We ran LAK on r²SCAN geometries on an In atom (bonded to 6 O; 3.91 Å from the defect) at an O vacancy (charge 0; the missing O was bonded to 1 In, 1 Ga and 2 Zn; nearest metals Ga at 1.5 Å, In at 1.9 Å, Zn at 2.4 Å, Zn at 2.5 Å and Zn at 3.6 Å) in a-InGaZnO4 (low density, 5.24 g/cc) (remark: such values missed their lab check, which had only other elements; a learned potential made the glass) and found that its ¹¹⁵In NMR quadrupolar coupling parameter C_Q is -260 MHz.
We ran transition-state theory on HSE06-D3(BJ)//r²SCAN+rVV10 on the reaction O-H* + Ru(EtCp)2 → O-Ru(EtCp)* + EtCpH (Ru(EtCp)2 = bis(ethylcyclopentadienyl)ruthenium) at a full inhibitor layer of acetic acid (bound by AcOH + OH* → C2H3O2* + H2O; 0.7 per nm²) on methylated amorphous SiO2 as a model for SiOCH, with 2.8 Si–CH3 nm⁻² and 1.4 OH nm⁻² (lateral cell area 1.45 nm², under 10 Pa of gas) (remark: not checked against measurements; one patch of a glass that a learned potential made; the slab may have a lower form; with estimated vibrations) and found that its log10(r_net / s⁻¹) per site at 150 °C, competing reactions neglected is -24.9, its log10(r_net / s⁻¹) per site at 250 °C, competing reactions neglected is -19.4 and its log10(r_net / s⁻¹) per site at 350 °C, competing reactions neglected is -15.8.